Simulation summary

- Ta2NiRh (Pmm2), (1,1) superlattice: GGA-PBEsol mean atomic volume 14.8 Å³/atom
- Y3ZrRh4 (P4/mmm): GGA-PBEsol mean atomic volume 18.9 Å³/atom
- Ag3Al (Pmmn): SevenNet-l3i5 (machine-learned potential) mean atomic volume 17.3 Å³/atom
- TiMgGa (P63/mmc): GGA-PBEsol mean atomic volume 16.7 Å³/atom
- BaSrCaMgCd2Sb2As2 (Cm), (1,1) superlattice: HSE06 mean atomic volume 28.9 Å³/atom
- BaCa2Mg (P4mm): OFR2 mean atomic volume 40.7 Å³/atom
- Au2Cu (Cmcm): SevenNet-l3i5 (machine-learned potential) mean atomic volume 16.2 Å³/atom
- MoWCo8Pt2 (Pmn21), (2,2) superlattice: r²SCAN (remark: doubtful) mean atomic volume 12.2 Å³/atom
- Ba2CuZn4Ge3 (P-4m2): LDA mean atomic volume 19.6 Å³/atom
- SrCaGe2N2 (P4mm), (1,1) superlattice: r²SCAN mean atomic volume 17.3 Å³/atom
- Mo2Cu3Ni3 (P-6m2): r²SCAN mean atomic volume 12.1 Å³/atom
- NbSeSH (P3m1), 3 + 3 superlattice: rVV10 mean atomic volume 16.4 Å³/atom